Ca2Au3Zn4Sn (space group C222, orthorhombic)
functional: DFT-r2SCAN
density of states within about 0.4 eV of the Fermi level: 0.383 states/eV per atom

Cu3Au-type MnNi3, Sc at the Ni position, substituted fraction x = 1/24
functional: BEEF-vdW
density of states within about 0.4 eV of the Fermi level: 0.968 states/eV per atom
spin polarisation near the Fermi level: 7.36 %
largest spin moment on one atom: 3.220 μB

Ag10In3SnSb2 (space group Pm, monoclinic)
functional: OFR2
density of states within about 0.4 eV of the Fermi level: 0.322 states/eV per atom

In3GaS4Te2 (space group Cm, monoclinic)
functional: DFT-PBEsol
density of states within about 0.4 eV of the Fermi level: 0.091 states/eV per atom

TaNb6C2N5 (space group P-6m2, hexagonal), Pb at the Nb position (site 1 of 3), 5.56% Pb doping
functional: MGGAC
density of states within about 0.4 eV of the Fermi level: 0.367 states/eV per atom

NbTi5C6 (space group P2/m, monoclinic), N at the C position (site 2 of 4), substituted fraction x = 1/24
functional: HSEsol
density of states within about 0.4 eV of the Fermi level: 0.171 states/eV per atom

Ca3Pt8In (space group R3m)
functional: r2SCAN+SOC
density of states within about 0.4 eV of the Fermi level: 0.456 states/eV per atom

Co3PtPd2 (space group P3m1)
functional: DFT-HSE06
remark: doubtful: the cells may be in different spin or electronic states, so their differences needn't come from the stated change
density of states within about 0.4 eV of the Fermi level: 0.466 states/eV per atom
spin polarisation near the Fermi level: -48.19 %
largest spin moment on one atom: 2.387 μB

VCo3Si5 (space group I-4m2, tetragonal), Ni at the Co position (next to 8 Si), substituted fraction x = 1/12
functional: DFT-HSE06
density of states within about 0.4 eV of the Fermi level: 0.240 states/eV per atom

Y2Au2Sn (space group P42/mnm, tetragonal), neutral native Au interstitial, cell size N_atoms = 40
functional: DFT-HSE06
density of states within about 0.4 eV of the Fermi level: 0.354 states/eV per atom

L11 PtCu (space group R-3m, rhombohedral)
functional: DFT-r2SCAN
density of states within about 0.4 eV of the Fermi level: 0.491 states/eV per atom

MoCo3Si5 (space group I-4m2, tetragonal), neutral Mo-on-Si antisite defect (site 3 of 3), cell size N_atoms = 36
functional: DFT-PBEsol
density of states within about 0.4 eV of the Fermi level: 0.316 states/eV per atom